Q: What does HSE06 give for MgPb$_3$S$_4$ (space group No. 65) (remark: doubtful: two programs disagree under PBEsol)?
A: The extinction coefficient k at 589 nm is 0.232.

Task: estimate the HSE06 result for GeAsS$_3$ (space group No. 12) (in the SiAsS$_3$ lattice) (remark: doubtful).
Answer: extinction coefficient k at 589 nm 0.000

Task: estimate the v2-sregTM result for Sn$_2$Mg$_2$STe$_3$ (space group No. 99) (remark: doubtful).
Answer: extinction coefficient k at 589 nm 1.589

Q: What does r²SCAN+D4 give for CdLi$_4$N$_2$ (space group No. 12) (-1.2% (0001) biaxial strain) (remark: doubtful)?
A: The extinction coefficient k at 589 nm is 0.251.

Q: What does PBEsol give for CdPt$_5$ (space group No. 65) (remark: doubtful: two programs disagree under PBEsol)?
A: The extinction coefficient k at 589 nm is 4.385 and the refractive index at 193 nm is 1.683.

Q: What does PBEsol give for Al$_2$In$_4$Sb$_3$As$_3$ (space group No. 115) (-2.4% (001) biaxial strain) (remark: doubtful)?
A: The extinction coefficient k at 589 nm is 1.171.

Q: What does LDA give for As$_4$Se$_2$S$_3$ (space group No. 15) (-3.6% uniaxial deformation along [100]) (remark: doubtful)?
A: The extinction coefficient k at 589 nm is 1.446.

Task: estimate the DD-r²SCANH result for xenon (Xe) (space group No. 194).
Answer: extinction coefficient k at 589 nm 0.000

Q: What does DD-RSH-CAM give for CsBrI6 (space group R-3m) (remark: doubtful)?
A: The extinction coefficient k at 589 nm is 0.000.

Q: What does CAM-B3LYP give for lutetium(III) sulfide (Lu$_2$S$_3$) (space group No. 62) (remark: doubtful)?
A: The extinction coefficient k at 589 nm is 0.000.

Q: What does r²SCAN give for MnNiCa$_3$O$_6$ (space group No. 167) (remark: not the ground state)?
A: The extinction coefficient k at 589 nm is 0.004, the refractive index at 193 nm is 2.010 and the extinction coefficient k at 193 nm is 0.869.

Q: What does r²SCAN give for AlGa$_3$In$_4$As$_8$ (space group No. 115) (in the In$_4$Ga$_3$AlSb$_8$ lattice) (remark: doubtful)?
A: The extinction coefficient k at 589 nm is 1.906 and the refractive index at 193 nm is 0.876.

Q: What does r²SCAN give for Ru6CoAu (space group Pm-3) (remark: doubtful: two programs disagree under PBEsol)?
A: The extinction coefficient k at 589 nm is 4.518.

Task: estimate the r²SCAN result for molybdenum iron boride (Mo$_2$FeB$_2$) (space group No. 127) (+2.4% (110) biaxial strain) (remark: doubtful: two programs disagree under PBEsol).
Answer: extinction coefficient k at 589 nm 3.388 and extinction coefficient k at 193 nm 2.558

Q: What does r²SCAN give for HgAg$_2$GeS$_2$Te$_2$ (space group No. 39) (remark: doubtful: two programs disagree under PBEsol)?
A: The extinction coefficient k at 589 nm is 1.082.

Task: estimate the HSE06 result for MoW$_3$O$_{12}$ (space group No. 107) (-2.4% uniaxial deformation along [100]) (remark: doubtful).
Answer: extinction coefficient k at 589 nm 0.022

Task: estimate the r²SCAN result for tantalum digermanide (TaGe$_2$) (space group No. 62) (remark: doubtful: two programs disagree under PBEsol).
Answer: extinction coefficient k at 589 nm 1.511

Task: estimate the PBEsol result for 4H-germanium (under +1.5% shear between [11$\bar{2}$0] and [1$\bar{1}$00]).
Answer: extinction coefficient k at 589 nm 1.969, refractive index at 193 nm 0.797 and extinction coefficient k at 193 nm 2.550
Measurements on unstrained Ge (amorphous) find a refractive index of 4 (long-wavelength limit).

Task: estimate the PBEsol result for AlGa$_4$P$_2$As$_3$ (space group No. 44) (-2.4% (010) biaxial strain) (remark: doubtful).
Answer: extinction coefficient k at 589 nm 0.347

Task: estimate the PBEsol result for Ag$_2$BeGeS$_4$ (space group No. 82) (remark: doubtful: two programs disagree under PBEsol).
Answer: extinction coefficient k at 589 nm 0.383

Task: estimate the r²SCAN result for GaAlTa$_6$ (space group No. 38) (remark: doubtful: two programs disagree under PBEsol).
Answer: extinction coefficient k at 589 nm 3.374 and extinction coefficient k at 193 nm 2.386

Q: What does PBEsol give for AlIn$_4$P$_4$Sb (space group No. 44) (at a pressure of 1 GPa) (remark: doubtful)?
A: The extinction coefficient k at 589 nm is 0.581.

Task: estimate the MS-B86bl result for TlSnAgS$_3$ (space group No. 63) (+1.6% (001) biaxial strain) (remark: doubtful).
Answer: extinction coefficient k at 589 nm 0.616

Q: What does r²SCAN give for WC (space group P4/nmm) (remark: doubtful: two programs disagree under PBEsol)?
A: The extinction coefficient k at 589 nm is 3.970 and the extinction coefficient k at 193 nm is 2.108.

Q: What does PBEsol give for Pb$_2$Co$_2$Ti$_3$Zr (space group No. 6) (remark: doubtful: two programs disagree under PBEsol)?
A: The extinction coefficient k at 589 nm is 3.142.

Task: estimate the PBEsol result for SnHgSTe (space group No. 119) (remark: doubtful: two programs disagree under PBEsol).
Answer: extinction coefficient k at 589 nm 3.887

Task: estimate the HSE06 result for Pb$_4$SSe$_2$Te (space group No. 66) (remark: doubtful).
Answer: extinction coefficient k at 589 nm 1.278

Task: estimate the r²SCAN result for In$_4$Pd$_6$AgAu (space group No. 156).
Answer: extinction coefficient k at 589 nm 3.172 and extinction coefficient k at 193 nm 1.645

Task: estimate the PBEsol result for Sn2BiAsSe2S3 (space group Cm) (remark: doubtful).
Answer: extinction coefficient k at 589 nm 3.375

Task: estimate the PBEsol result for Al$_2$Co$_3$W (space group No. 123) (remark: doubtful: two programs disagree under PBEsol).
Answer: extinction coefficient k at 589 nm 3.426

Task: estimate the rev-vdW-DF2 result for P$_4$Se$_2$S$_3$ (space group No. 15) (in the As$_4$Se$_2$S$_3$ lattice) (remark: doubtful).
Answer: extinction coefficient k at 589 nm 1.010

Task: estimate the PBEsol result for Al$_2$In$_2$SbAs$_3$ (space group No. 65) (remark: doubtful).
Answer: extinction coefficient k at 589 nm 3.933